{"compound": "WAlO4", "space_group": "#71", "system": "P = 5 GPa", "method": "r²SCAN", "mass density [g/cm³]": 7.633, "change in cell volume [%]": -2.124, "experiment": "WAlO4 (C2/m) at ambient pressure: density = 7.69 g/cm³ (single crystal)"}
{"compound": "TiTaNiSi5", "space_group": "#123", "method": "r²SCAN", "heat of formation [eV per atom]": -0.1}
{"compound": "SrCuZnGe2", "space_group": "#119", "method": "r²SCAN", "calculated energy band gap [eV]": 0.0}
{"compound": "CaMn2Sn2", "space_group": "#139", "method": "PET-OMat-S (machine-learned potential)", "remark": "not the ground state; doubtful: it relaxed to a cell whose proportions differ from the given one's by over 8%", "arithmetic mean of the Voigt and Reuss shear moduli [GPa]": 19.62, "Young's modulus E in the Hill approximation [GPa]": 50.28, "isotropic Poisson ratio (VRH)": 0.281, "vL (polycrystal) [km s⁻¹]": 3.419, "polycrystalline transverse sound velocity [km s⁻¹]": 1.886, "Debye temperature (elastic) [K]": 219.0}
{"compound": "InAl5As4P2", "space_group": "P3m1", "system": "at 4 GPa", "method": "HSE", "unit-cell parameter a [Å]": 3.944, "lattice constant c [Å]": 19.46, "mass density [g/cm³]": 3.873, "⟨dNN⟩ [Å]": 2.396, "smallest first-neighbour distance of arsenic [Å]": 2.415, "first-shell As bond distance (max.) [Å]": 2.590}
{"compound": "Cs2TlRhCl6", "space_group": "#225", "method": "rSCAN", "heat of formation [eV per atom]": -1.5}
{"compound": "Pd2CuGe", "space_group": "#225", "method": "GGA-PBEsol", "DOS near EF (about ±0.2 eV) [states/eV per atom]": 0.458, "mean Fermi speed [10⁵ m/s]": 7.316, "c11 [GPa]": 176.9, "c12 [GPa]": 180.3, "c44 [GPa]": 70.61}
{"compound": "VB4", "space_group": "Immm", "method": "PET-OMat-S (machine-learned potential)", "lowest Γ-point phonon frequency excluding acoustic modes (imaginary reported as negative) [1/cm]": 417.4}
{"compound": "C12H11Cl3CoN6", "space_group": "#2", "system": "P = 0.5 GPa", "method": "DFT-LDA", "magnetization M [μB per atom]": 0.1}
{"compound": "Pt2PdSe6", "space_group": "#162", "system": "sheared by +1.5% between the [11-20] and [1-100] axes", "method": "r2SCAN+D3(BJ)", "⟨dNN⟩ [Å]": 2.509, "smallest first-neighbour distance of platinum [Å]": 2.506, "first-shell Pt bond distance (max.) [Å]": 2.516}
{"compound": "Y2Pt3PdZn2", "space_group": "#156", "method": "r²SCAN", "calculated energy band gap [eV]": 0.0}
{"compound": "dimercury difluoride", "space_group": "#139", "system": "P = 1.5 GPa", "method": "r²SCAN", "calculated energy band gap [eV]": 1.7}
{"compound": "Ce2ZnNiN", "space_group": "P4/mmm", "method": "HSE", "compression modulus [GPa]": 109}
{"compound": "AgCu2Al", "space_group": "#6", "system": "ε_[010] = -1.2%, uniaxial", "method": "PET-OMAD-S (machine-learned potential)", "V/N [Å3/atom]": 14}
{"compound": "ZrSn5Ga2O2", "space_group": "#38", "method": "HSE", "V/N [Å3/atom]": 21}
{"compound": "Ti9Hg3CN2", "space_group": "#164", "method": "MACE-MPA-0 (machine-learned potential)", "V/N [Å3/atom]": 15}
{"compound": "TiMn4Mo", "space_group": "#216", "method": "r²SCAN", "remark": "doubtful: the average over energy may be far from the value at the Fermi level itself, and can even change the other way", "DOS near EF (about ±0.2 eV) [states/eV per atom]": 1.452}
{"compound": "CrCdO6I", "space_group": "#162", "method": "r²SCAN", "remark": "doubtful", "heat of formation [eV per atom]": -0.9}
{"compound": "Rn", "space_group": "#225", "method": "HSE06+D3", "lowest photon energy hν with α ≥ 10 μm⁻¹ [eV]": 6.697, "optical reflectance for 589 nm light [%]": 4.304, "refractive index at 589 nm": 1.524, "absorption index k at 589 nm": 0.000, "refractive index at 193 nm": 1.859, "absorption index k at 193 nm": 0.114}
{"compound": "CeFeO3", "space_group": "#167", "method": "MACE-MPA-0 (machine-learned potential)", "lowest Γ-point phonon frequency excluding acoustic modes (imaginary reported as negative) [1/cm]": -126.0}
{"compound": "η-AuSn4", "space_group": "Ccce", "system": "started as Ccce", "method": "HSE", "remark": "doubtful: it includes the strain energy of another functional's geometry", "heat of formation [eV per atom]": 0.0, "experiment": "AuSn4 (η, Aea2): formation enthalpy = -38.7 kJ/mol (273 K)"}
{"compound": "Hf4CN", "space_group": "#65", "method": "LAK", "DOS near EF (about ±0.2 eV) [states/eV per atom]": 0.381}
{"compound": "CaCuAuGeS4", "space_group": "#5", "method": "HSE", "effective mass of electrons [mₑ]": 0.84}
{"compound": "TaNbIr", "space_group": "#69", "method": "HSE", "V/N [Å3/atom]": 17}